DFT results

At the r2SCAN+SOC level, the (001) surface of ScHfAg (space group Pnma) (6.0 Å film) shows a DOS near E$_{F}$ (about ±0.2 eV) of 1.905 states/eV per atom.